Simulation summary

cubic nickel monoaluminide (NiAl) (Pm$\bar{3}$m), Cu$_{Ni}$ defect, chemical potentials bounded by the elemental phases or spontaneous vacancy formation, competing compounds not considered by PBEsol on r2SCAN geometries (remark: not checked against measurements) => Cu impurity formation energy in the Ni-rich limit, referenced to bulk Cu 0.79 eV, Cu impurity formation energy in the Al-rich limit, referenced to bulk Cu -0.33 eV
neutral Br atom interacting with a neutral Tc atom in vacuum, lowest-energy electronic solution found, head-on encounter, energy as E$_{CM}$ by scalar-relativistic LDA (remark: not checked against measurements) => turning-point distance for a collision energy of 1000 eV 0.634 Å, turning-point distance for a collision energy of 3000 eV 0.458 Å
amorphous mixed oxide of indium, gallium and zinc in the atomic proportions 3:2:1, O atom (neighbours Ga at 1.83 Å (which has 3 O), Ga at 2.10 Å (6 O), In at 2.17 Å (4 O), In at 2.36 Å (6 O); 3.2 Å from the defect) at an O vacancy (charge +1; the missing O was bonded to 1 In, 2 Ga and 1 Zn; nearest metals In at 2.0 Å, Ga at 2.0 Å, Zn at 2.5 Å, Ga at 2.5 Å and Ga at 3.5 Å) by LAK on r2SCAN geometries (remark: not checked against measurements; a learned potential made the glass; this form is never the stable one in HSE06) => oxygen-17 isotropic hyperfine coupling (HFC) -34.9 MHz, ¹⁷O hyperfine coupling A$_{xx}$ (smallest-magnitude principal value) -22.1 MHz, principal value of A(¹⁷O) with the second-largest magnitude -22.5 MHz, oxygen-17 principal hyperfine parameter A of largest magnitude -60.2 MHz
a-InGaZnO$_{4}$, Ga atom (bonded to 4 O; 2.70 Å from the defect) at an O vacancy (charge +2; the missing O was bonded to 1 In, 1 Ga and 1 Zn; nearest metals Zn at 2.3 Å, In at 2.6 Å, Ga at 2.7 Å, Zn at 3.2 Å and In at 3.4 Å) by HSE06 on r2SCAN geometries (remark: such values missed their lab check; a learned potential made the glass) => nuclear quadrupole coupling constant C_Q of ⁷¹Ga 16.0 MHz
diamond cubic elemental silicon (Fd$\bar{3}$m), Pt$_{Si}$–Na$_{i}$ center, N↑ − N↓ equivalent to 1 μB at q = +2 and 0 μB at q = +1 by HISS (remark: the spin is unsure; the pair isn't bound at some charges; this method missed its lab check) => ε(2+/1+) − E$_{v}$ 0.10 eV, E$_{c}$ − ε(2+/1+) 1.32 eV
B-niobia (C2/c), Ru$_{Nb}$ defect by HSE06 hybrid DFT (remark: less sure for a partly filled d or f shell; a charge may not be stable; the host's gap is unsure) => ε(3+/2+) − E$_{v}$ 0.65 eV, E$_{c}$ − ε(3+/2+) 3.52 eV, ε(2+/1+) − E$_{v}$ 0.85 eV, E$_{c}$ − ε(2+/1+) 3.32 eV
aqueous reaction between the OH⁻ anion and Si(OH)$_{3}$-CH$_{2}$SiH$_{3}$ (a cluster analogue of SiC or SiCO) that breaks the Si–C linkage, extra explicit waters: 2, etchant: 1 M, mechanism: associative by ωB97M-V/C-PCM//B3LYP-D4 (remark: this method missed its lab check) => maximum Gibbs energy rise from the reactants or any minimum to a later transition state at 25 °C 86.4 kJ/mol, log₁₀(k$_{TST}$/s⁻¹) per bond (25 °C, [etchant] = 1 M) -2.3
cyclo[CH(CH2CH3)CH2CH2CH2CH2CH2] adsorbed on Ru(0001) by detailed balance with unit sticking on rev-vdW-DF2 (remark: this method missed its lab check on binding energies) => desorption rate constant at 200 °C, log10(k/s⁻¹) 6.8, desorption rate constant at 300 °C, log10(k/s⁻¹) 8.5, desorption rate constant at 400 °C, log10(k/s⁻¹) 9.7
a-In-Ga-O (cation ratio In:Ga = 1:1), O atom (bonded to 1 In and 2 Ga; 3.89 Å from the defect) at interstitial H (charge -1; as a hydroxyl; nearest metals In at 2.6 Å, In at 2.7 Å, Ga at 2.8 Å, In at 2.8 Å and In at 3.0 Å) by r2SCAN meta-GGA (remark: such values missed their lab check; a learned potential made the glass; the structure isn't a minimum in HSE06; metals trap two of the electrons, and in HSE06 such forms are almost never as stable as charge +1; includes a lasting rearrangement of the glass) => ¹⁷O quadrupolar coupling constant C_Q 4.91 MHz, asymmetry η$_{Q}$ of the quadrupole coupling tensor 0.46
SiH$_{3}$N(C(CH$_{3}$)(NCH$_{3}$))(CH$_{3}$)* on CoSi$_{2}$(111) (Si-terminated) by rev-vdW-DF2 (remark: this method missed its lab check) => chemisorption or physisorption energy (negative if bound) -1.10 eV, E$_{f}$ (vs. CH$_{4}$(g), NH$_{3}$(g), SiH$_{4}$(g), H$_{2}$(g)) 3.17 eV
gas-phase reaction RuH2(PF3)4 → Ru(PF3)4 + H2 by a collision-limit estimate on r2SCAN-D4//PBE0-D3(BJ) with Lindemann falloff (remark: not checked against measurements) => log k upper limit (base 10, k in s⁻¹) at 300 °C and 100 Pa N$_{2}$ 2.6
gaseous V(OiPr)2⁺, triplet, cation of: diisopropoxovanadium by ωB97M-V//ωB97X-D3(BJ) (remark: the singlet is spin-contaminated, so the true gap is probably about twice this) => singlet energy relative to the triplet (without ZPE) 0.43 eV